r²SCAN run on SnRu4Si3 (R3) finished: density = 8.887 g/cm^3, mean nearest-neighbour (NN) spacing = 2.437 Å, a = 6.747 Å, c-axis lattice parameter = 8.633 Å, mean bond length between the Sn site and its 13 nearest neighbours = 2.819 Å
r²SCAN run on SnSiO4 (P-42_1m) finished: density = 5.926 g/cm^3, mean nearest-neighbour (NN) spacing = 1.831 Å, a = 4.466 Å, c-axis lattice parameter = 5.924 Å, mean bond length between the Si site and its 6 nearest neighbours = 1.821 Å
r²SCAN run on ZnPb3S2Se2 (Cm) finished: density = 5.946 g/cm^3, mean nearest-neighbour (NN) spacing = 2.571 Å, a = 14.90 Å, b = 4.077 Å, c-axis lattice parameter = 9.722 Å, angle between the a and c axes of the conventional cell = 120.7 degrees
rev-vdW-DF2 run on VMoSe4 (P-6m2) finished: density = 6.314 g/cm^3, mean nearest-neighbour (NN) spacing = 2.516 Å, a = 3.312 Å, c-axis lattice parameter = 12.81 Å, mean bond length between the Se site and its 3 nearest neighbours = 2.516 Å
GGA-PBEsol run on TiZr2MoB8 (Pmmm) finished: density = 6.178 g/cm^3, mean nearest-neighbour (NN) spacing = 2.002 Å, a = 3.099 Å, b = 5.368 Å, c-axis lattice parameter = 6.669 Å, mean bond length between the Ti site and its 12 nearest neighbours = 2.377 Å
GGA-PBE run on Al2Zn (I4/mcm) finished: density = 3.973 g/cm^3, mean nearest-neighbour (NN) spacing = 2.631 Å, a = 6.295 Å, c-axis lattice parameter = 5.035 Å, mean bond length between the Al site and its 15 nearest neighbours = 3.054 Å
PBE+D3(BJ) run on LaScTe3 (P3m1) finished: density = 4.971 g/cm^3, mean nearest-neighbour (NN) spacing = 2.890 Å, a = 4.565 Å, c-axis lattice parameter = 10.49 Å, mean bond length between the Sc site and its 4 nearest neighbours = 2.800 Å
GGA-PBEsol run on Ba2LaVO6 (I4/m) finished: density = 6.228 g/cm^3, mean nearest-neighbour (NN) spacing = 2.118 Å, a = 5.936 Å, c-axis lattice parameter = 8.483 Å, mean bond length between the La site and its 6 nearest neighbours = 2.347 Å